We ran PBEsol ΔSCF on r2SCAN+rVV10 geometries on a surface Ir atom (bonded to 9 Ir, and to O of the adsorbate; 0.1 Å above the adsorbate-free surface's top heavy atom; one of 5 alike) beside the adsorbed product of the step RuO4 → RuO3* + O* on bare Ir(111) (coverage 0.98 per nm²) (remark: its lab check passed, but had no case like this; the product may have lower forms) and found that its Ir 4f7/2 binding energy (referenced to the Fermi level, calibrated to one measured line) is 60.64 eV and its Ir 4f7/2 binding energy shift relative to the substrate peak is -0.17 eV.